First-principles data

PET-OMAD-S (machine-learned potential) run on GaAl7N8 (P3m1) finished: E_form = -1.38 eV per atom
PET-OMAD-S (machine-learned potential) run on Cd₃Ag₃AsP₂ (P6̄) finished: E_form = 0.10 eV per atom
PBE+U run on Ni₃B₂MnO₈ (Pmc2₁) finished: E_form = -1.95 eV per atom
PET-OMat-S+D3(BJ) (machine-learned potential) run on CsPt₂S₃ (R3̄m) finished: E_form = -0.74 eV per atom
DFT (PBE) run on LaGaGe (P6̄m2) finished: E_form = -0.73 eV per atom
r2SCAN+rVV10 run on FeCo₃PdNi₃ (P4̄m2) (remark: doubtful: it includes the strain energy of another functional's geometry) finished: E_form = 0.00 eV per atom
DFT-LDA run on Ge₅HfN₈ (I4̄) (remark: doubtful) finished: E_form = -0.53 eV per atom
r2SCAN meta-GGA run on Si4GeSn3 (P2) finished: E_form = 0.14 eV per atom
DFT-LDA run on NiFe (Pm3̄m) finished: E_form = 0.14 eV per atom
SevenNet-0+D3(BJ) (machine-learned potential) run on GaS (P-6m2) finished: E_form = -0.73 eV per atom; vs experimental value: GaS (P63/mmc): formation enthalpy -209.2 kJ/mol (298 K)
MACE-MPA-0 (machine-learned potential) run on Hf₃Nb₂ (P3m1) finished: E_form = 0.17 eV per atom
DFT (PBEsol) run on Ge₂Bi₂Se₂Te₃ (Cm) finished: E_form = -0.15 eV per atom
MACE-MPA-0 (machine-learned potential) run on ZrNbO₄ (P4̄m2) finished: E_form = -2.95 eV per atom
r2SCAN meta-GGA run on CsRbGe₂Cl₆ (Pm) (remark: doubtful: it includes the strain energy of another functional's geometry) finished: E_form = -1.52 eV per atom
DFT (PBE) run on HfZr₂Ta₂N₅ (R3̄m) (remark: doubtful: it includes the strain energy of another functional's geometry) finished: E_form = -1.40 eV per atom
PET-OMAD-S (machine-learned potential) run on Ti3ZrSi4 (Pmmm) finished: E_form = -0.60 eV per atom
MACE-MPA-0+D3(BJ) (machine-learned potential) run on Ga₃AlO₆ (Cm) finished: E_form = -2.36 eV per atom
DFT-LDA run on PbGe₂SiSe₅ (Cm) (remark: doubtful: it includes the strain energy of another functional's geometry) finished: E_form = -0.17 eV per atom
DFT (PBE) run on Ti3Ta3Al2C4 (P3m1) finished: E_form = -0.73 eV per atom
PBE+D3 run on MgZnSe2 (P3m1), P3m1 order with 25% unlike pairs (remark: doubtful: it includes the strain energy of another functional's geometry) finished: E_form = -0.93 eV per atom
PBE+D3(BJ) run on LaIBr (P3̄m1), P3̄m1 ordering, 25% unlike pairs finished: E_form = -1.83 eV per atom
DFT (PBE) run on MgCd₆O₇ (C2/m) (remark: doubtful: it includes the strain energy of another functional's geometry) finished: E_form = -1.20 eV per atom
rev-vdW-DF2 run on MnVN₂Br₂ (P6̄m2) finished: E_form = -0.35 eV per atom
DFT (PBEsol) run on Li4AuInSn2 (R-3m) finished: E_form = -0.40 eV per atom